formula & symmetry & case & method & remark & result \\
\hline
As2 Ba2 Mn1 O2 Zn2 & I4/mmm, #139 & under biaxial strain of +0.5% in the (001) plane & r2SCAN+rVV10 & - & density of states N(E) averaged over approximately E$_{F}$ ± 0.2 eV 0.054 states/eV per atom; spin polarisation in the vicinity of the Fermi level 43.87 %; maximum local spin moment 4.177 μB; E$_{strain}$ 0.502 meV atom⁻¹; average of the two in-plane principal stresses (tension taken as positive) 0.842 GPa \\
AlB2-type TaB2 & P6/mmm & -1.2% biaxial strain in the (10-10) plane & BEEF-vdW & - & density of states N(E) averaged over approximately E$_{F}$ ± 0.2 eV 0.349 states/eV per atom; avg. Fermi velocity v$_{F}$ 8.494 10⁵ m/s; E$_{strain}$ 5.565 meV atom⁻¹; average of the two in-plane principal stresses (tension taken as positive) -8.035 GPa \\
TaTiGe & Fmmm & - & DFT-PBEsol & - & density of states N(E) averaged over approximately E$_{F}$ ± 0.2 eV 0.624 states/eV per atom; arithmetic mean of the Voigt and Reuss shear moduli 112.1 GPa; Young's modulus (Voigt–Reuss–Hill average) 277.8 GPa; polarization-averaged intraband plasma energy 3.713 eV; direction-averaged ρλ 13.59 10⁻¹⁶ Ω m²; Poisson's ratio (Hill) 0.239 \\
Ba1 Ir1 & R$\bar{3}$m, #166 & external pressure of 4 GPa & hybrid DFT (HSE06) & - & density of states N(E) averaged over approximately E$_{F}$ ± 0.2 eV 0.462 states/eV per atom; maximum local spin moment 0.092 μB \\
rhombohedral Sb & R-3m & +1% biaxial strain in the (11-20) plane, other dimensions held & hybrid DFT (HSE06) & doubtful: the k-mesh, or the interpolation on it, may be too coarse & density of states N(E) averaged over approximately E$_{F}$ ± 0.2 eV 0.045 states/eV per atom \\
BaMg2Zn2 & C2/m & - & LAK & - & density of states N(E) averaged over approximately E$_{F}$ ± 0.2 eV 0.650 states/eV per atom \\
Ir4 Mg3 Zr1 & P4/mmm, #123 & - & LAK & - & density of states N(E) averaged over approximately E$_{F}$ ± 0.2 eV 0.339 states/eV per atom \\
Ga1 Pd2 Sc3 & P4/mmm, #123 & - & rev-vdW-DF2 & doubtful: the average over energy may be far from the value at the Fermi level itself, and can even change the other way & density of states N(E) averaged over approximately E$_{F}$ ± 0.2 eV 0.673 states/eV per atom \\
C4 Ta1 V1 W2 & R$\bar{3}$m, #166 & - & DFT (r2SCAN) & - & density of states N(E) averaged over approximately E$_{F}$ ± 0.2 eV 0.471 states/eV per atom \\
Cu1 Mo2 Ti2 & I4/mmm, #139 & - & DFT-PBEsol & - & density of states N(E) averaged over approximately E$_{F}$ ± 0.2 eV 0.996 states/eV per atom; arithmetic mean of the Voigt and Reuss shear moduli 76.36 GPa; Young's modulus (Voigt–Reuss–Hill average) 201.0 GPa; elastic stiffness constant C$_{11}$ 312.3 GPa; elastic stiffness constant C$_{12}$ 136.7 GPa; elastic stiffness constant C$_{13}$ 128.8 GPa \\
Ga2 Pt1 Si1 Sr1 & I4mm, #107 & - & r2SCAN+rVV10 & - & density of states N(E) averaged over approximately E$_{F}$ ± 0.2 eV 0.382 states/eV per atom \\
Cu1 Pt2 Ti1 & I4/mmm, #139 & - & hybrid DFT (HSE06) & - & density of states N(E) averaged over approximately E$_{F}$ ± 0.2 eV 0.353 states/eV per atom; avg. Fermi velocity v$_{F}$ 6.066 10⁵ m/s \\
ordered CdTe$_{0.25}$Se$_{0.75}$ & Pm$\bar{3}$m, #221 & - & DFT-PBEsol & - & density of states N(E) averaged over approximately E$_{F}$ ± 0.2 eV 0.306 states/eV per atom \\
Ag1 Hf1 Nb1 & P4/nmm, #129 & - & optB88-vdW & - & density of states N(E) averaged over approximately E$_{F}$ ± 0.2 eV 0.826 states/eV per atom \\
Al1 As1 Bi1 In1 & Pmmn, #59 & cell parameters taken from InAlAsSb & DFT (r2SCAN) & - & density of states N(E) averaged over approximately E$_{F}$ ± 0.2 eV 0.322 states/eV per atom \\
Ti2SiC & P4/mmm & +0.5% uniaxial strain along [100] & DFT (LDA) & - & density of states N(E) averaged over approximately E$_{F}$ ± 0.2 eV 0.207 states/eV per atom; avg. Fermi velocity v$_{F}$ 3.311 10⁵ m/s; E$_{strain}$ 0.227 meV atom⁻¹; applied uniaxial stress (σ > 0 for tension) 1.131 GPa \\
Hg2 Mg1 S1 Se2 & P3m1, #156 & - & hybrid DFT (HSE06) & - & density of states N(E) averaged over approximately E$_{F}$ ± 0.2 eV 0.200 states/eV per atom \\
Au2 Hg1 S3 Sn1 Te1 & Cm, #8 & - & PBEsol+D3(BJ) & - & density of states N(E) averaged over approximately E$_{F}$ ± 0.2 eV 0.110 states/eV per atom \\
ordered MnS$_{0.25}$Te$_{0.75}$ & R3m, #160 & - & AM05 & not the ground state & density of states N(E) averaged over approximately E$_{F}$ ± 0.2 eV 0.525 states/eV per atom; spin polarisation in the vicinity of the Fermi level -71.23 %; maximum local spin moment 4.404 μB \\
C3 Mo1 Ta1 W1 & P$\bar{6}$, #174 & - & revTPSS & - & density of states N(E) averaged over approximately E$_{F}$ ± 0.2 eV 0.394 states/eV per atom \\
Hf2 Nb2 Zn1 & I4/mmm, #139 & - & OFR2 & - & density of states N(E) averaged over approximately E$_{F}$ ± 0.2 eV 0.991 states/eV per atom \\
Sb2Al2N3P & P3m1 & - & DFT (r2SCAN) & - & density of states N(E) averaged over approximately E$_{F}$ ± 0.2 eV 0.328 states/eV per atom \\
Sc1 Ti1 W4 & F$\bar{4}$3m, #216 & - & mBEEF & - & density of states N(E) averaged over approximately E$_{F}$ ± 0.2 eV 0.690 states/eV per atom \\
Pb4 Pd3 Pt1 & Pm, #6 & cell parameters taken from Pd$_{3}$PtSn$_{4}$ & DFT-PBEsol & - & density of states N(E) averaged over approximately E$_{F}$ ± 0.2 eV 0.293 states/eV per atom \\
SrAuSi3 & I4mm & - & rSCAN & - & density of states N(E) averaged over approximately E$_{F}$ ± 0.2 eV 0.230 states/eV per atom \\
GeP (germanium phosphide) & I4mm, #107 & cell parameters taken from SnP & DFT (r2SCAN) & - & density of states N(E) averaged over approximately E$_{F}$ ± 0.2 eV 0.280 states/eV per atom; avg. Fermi velocity v$_{F}$ 11.96 10⁵ m/s \\
Co1 Mn1 & Pm$\bar{3}$m, #221 & under biaxial strain of +2.4% in the (110) plane & DFT-PBEsol & - & density of states N(E) averaged over approximately E$_{F}$ ± 0.2 eV 0.908 states/eV per atom; avg. Fermi velocity v$_{F}$ 3.095 10⁵ m/s; spin polarisation in the vicinity of the Fermi level 82.52 %; maximum local spin moment 2.764 μB; E$_{strain}$ 16.15 meV atom⁻¹; average of the two in-plane principal stresses (tension taken as positive) 9.228 GPa \\
Se2 Zr3 & I4/mmm, #139 & - & rVV10 & - & density of states N(E) averaged over approximately E$_{F}$ ± 0.2 eV 0.405 states/eV per atom; arithmetic mean of the Voigt and Reuss shear moduli 43.05 GPa; Young's modulus (Voigt–Reuss–Hill average) 105.0 GPa; elastic stiffness constant C$_{11}$ 166.9 GPa; elastic stiffness constant C$_{12}$ 91.51 GPa; elastic stiffness constant C$_{13}$ 29.20 GPa \\
Cu2 Ga2 Mg1 Ti1 & P$\bar{3}$m1, #164 & - & BEEF-vdW & - & density of states N(E) averaged over approximately E$_{F}$ ± 0.2 eV 0.360 states/eV per atom \\
Al1 Co1 Nb1 Ni1 & F$\bar{4}$3m, #216 & external pressure of 3 GPa & DFT (r2SCAN) & - & density of states N(E) averaged over approximately E$_{F}$ ± 0.2 eV 0.679 states/eV per atom; avg. Fermi velocity v$_{F}$ 2.942 10⁵ m/s; spin polarisation in the vicinity of the Fermi level -53.09 %; maximum local spin moment 1.413 μB \\
Ba2 Cu1 N1 Pt1 & P4/mmm, #123 & - & DFT-PBEsol & - & density of states N(E) averaged over approximately E$_{F}$ ± 0.2 eV 0.394 states/eV per atom; arithmetic mean of the Voigt and Reuss shear moduli 30.75 GPa; Young's modulus (Voigt–Reuss–Hill average) 79.49 GPa; elastic stiffness constant C$_{11}$ 96.86 GPa; elastic stiffness constant C$_{12}$ 22.83 GPa; elastic stiffness constant C$_{13}$ 33.29 GPa \\
CdO (cadmium oxide) & Pm$\bar{3}$m, #221 & - & DFT (LDA) & - & density of states N(E) averaged over approximately E$_{F}$ ± 0.2 eV 0.309 states/eV per atom; avg. Fermi velocity v$_{F}$ 1.576 10⁵ m/s \\